Ge impurity at the Sigma 11 (113) symmetric tilt boundary about [1-10] in fcc Cu (one solute per 0.85 nm² of GB, occupying the Cu site that is most compressed) was studied in DFT-r2SCAN (remark: this method missed its lab check), where its segregation energy from a substitutional site in bulk Cu (negative if bound) equals 0.01 eV.